DFT results

According to r2SCAN, Hf1 Ni1 Pt1 (#129) has a Hf 5d orbital occupancy per atom of 2.9, an occupied Hf 5d band centre relative to EF of -3.15 eV, a Ni 3d orbital occupancy per atom of 8.9, an occupied Ni 3d band centre relative to EF of -1.71 eV, a Pt 5d orbital occupancy per atom of 8.9 and an occupied Pt 5d band centre relative to EF of -4.45 eV.
At the r2SCAN+rVV10 level, Bi2 La4 N2 P1 (#12) shows a Bi 6p orbital occupancy per atom of 3.5, an occupied Bi 6p band centre relative to EF of -1.64 eV, a P 3p orbital occupancy per atom of 3.8, an occupied P 3p band centre relative to EF of -1.46 eV, a N 2p orbital occupancy per atom of 3.8 and an occupied N 2p band centre relative to EF of -1.88 eV.